Simulation summary

## rock-salt MgSe, +1.5% biaxial strain in the (110) plane
DFT-HSE06 results
calculated minimum direct band gap: 3.298 eV
measured: unstrained MgSe (zincblende, F-43m): band gap 4.0 eV

## In3Ga (I4/mmm)
DFT-r2SCAN results
density of states N(E) averaged over approximately EF ± 0.2 eV: 0.409 states/eV per atom
direction-averaged Drude plasma frequency: 10.34 eV
ħω_p,ab: 10.26 eV
c-axis unscreened plasma energy: 10.50 eV
direction-averaged resistivity scaling figure of merit (ρ0λ): 7.395 10⁻¹⁶ Ω m²
resistivity–mean free path product in the basal plane: 7.546 10⁻¹⁶ Ω m²

## PdAl2 (P-62m)
DFT-HSE06 results
calculated bandgap: 0.00 eV

## Ruddlesden-Popper TiSr2O4, +4.5% shear strain between [100] and [001]
DFT-r2SCAN results
energy difference ΔE with respect to the unstrained lattice: 6.246 meV atom⁻¹
τ_shear: 3.264 GPa

## TaVGe (I4/mmm)
HSE12s results
calculated bandgap: 0.00 eV

## ZnNaAsO4 (I-4)
r²SCAN-L results
volume: 14.9 Å³/atom

## Si3GeC6 (Cm), +1.5% biaxial strain in the (100) plane
OFR2 results
energy difference ΔE with respect to the unstrained lattice: 6.097 meV atom⁻¹
mean in-plane stress (negative in compression): 6.714 GPa

## MgBaS2 (Pnma)
rVV10 results
calculated bandgap: 2.37 eV

## GaNaI4 (I-4)
DFT-r2SCAN results
conduction-band effective mass: 1.26 m₀

## In5N2P2As (R3m)
vdW-DF3-opt1 results
calculated bandgap: 0.00 eV

## In2Ba3O6 (I4/mmm), +1.5% shear strain between [110] and [001]
DFT-HSE06 results
calculated minimum direct band gap: 2.892 eV
energy difference ΔE with respect to the unstrained lattice: 0.506 meV atom⁻¹
τ_shear: 0.625 GPa

## ScLiC (F-43m)
DFT (LDA) results
hole conductivity effective mass (directional harmonic mean): 0.920 m₀
G_VRH: 70.52 GPa
E_Hill: 176.9 GPa
stiffness matrix element C11: 273.6 GPa
stiffness matrix element C12: 43.10 GPa

## ZnTlAlSe2STe (P1)
rVV10 results
remark: doubtful: it includes the strain energy of another functional's geometry
ΔH_mix relative to ZnTlAlSe3Te (P1) and ZnTlAlS3Te (P1): -1.575 meV atom⁻¹

## Ca4PTe2Cl (I4/mmm)
PET-OMAD-S (machine-learned potential) results
lowest zone-center optical phonon frequency (negative if imaginary): 47.35 cm^-1

## Co2KP2 (I4/mmm)
DFT-r2SCAN results
mass density: 4.153 g/cc
mean nearest-neighbour distance: 2.408 Å
a-axis lattice constant: 3.636 Å
c lattice constant: 13.24 Å
⟨dNN⟩ (K site, 16-fold coordination): 3.517 Å

## CrGa2Se4 (P-3m1)
r²SCAN+rVV10 results
volume: 23.5 Å³/atom

## As2Sb2SeSTe4 (P2/m)
rVV10 results
compression modulus: 36 GPa

## AlB4N5 (I-4)
PET-OMAD-S (machine-learned potential) results
compression modulus: 319 GPa

## stannite-type SnCdCu2S4, at 6 GPa
revPBE0 results
volume: 20.3 Å³/atom

## Bi2Te5 (Fdd2)
DFT (LDA) results
E_f: 0.04 eV/atom

## Mg2GaPN4 (Pmn21), +1.6% biaxial strain in the (001) plane
DFT-PBEsol results
remark: without LO-TO splitting
top zone-centre optical mode: 915 cm^-1

## CaHgNi4 (F-43m)
LAK results
remark: doubtful: the cells may be in different spin or electronic states, so their differences needn't come from the stated change
volume: 15.3 Å³/atom

## AlZr3C2N2 (P3m1)
DFT-PBEsol results
volume: 13.7 Å³/atom

## Sc3GaAl2N6 (P3m1)
DFT-PBEsol results
E_f: -1.39 eV/atom

## Hf3S2Se3Te (P3m1), -1.6% biaxial strain in the (0001) plane
rVV10 results
density of states N(E) averaged over approximately EF ± 0.2 eV: 0.196 states/eV per atom
energy difference ΔE with respect to the unstrained lattice: 4.631 meV atom⁻¹
mean in-plane stress (negative in compression): -1.853 GPa

## rutile NbO2
AM05 results
calculated bandgap: 0.00 eV
measured: NbO2 (I41/a): band gap 0.88 eV

## Au5AgPt2 (I4/mmm), -2% uniaxial strain along [110]
DFT (LDA) results
density of states N(E) averaged over approximately EF ± 0.2 eV: 0.434 states/eV per atom

## PbMoO2 (C2/m)
PBEsol+DMFT results
highest long-lived on-site d-electron moment in the paramagnetic (PM) phase: 2.661 μB
maximum equal-time d-shell moment: 2.860 μB

## CaPN (P2_1/m)
mTASK results
remark: doubtful: so small a gap may close between the k-points
calculated bandgap: 0.06 eV

## Ta2TiC2 (Immm), on the lattice of HfTa2C2
DFT-PBEsol results
lowest zone-center optical phonon frequency (negative if imaginary): 139.1 cm^-1

## Mg3FeO4 (Pm-3m)
PBEsol+DMFT results
remark: not the ground state
highest long-lived on-site d-electron moment in the paramagnetic (PM) phase: 3.832 μB
maximum equal-time d-shell moment: 3.853 μB

## ordered In0.25Al0.75Bi (P3m1)
SevenNet-l3i5 (machine-learned potential) results
E_f: 0.07 eV/atom